Task: estimate the r2SCAN+rVV10 result for Sr6AsS4 (Cmcm).
Answer: magnetic moment 0.09 μ_B/atom

Q: What does r2SCAN+U+rVV10 give for TlCaCo2Br8 (P-1)?
A: The magnetic moment is 0.00 μ_B/atom.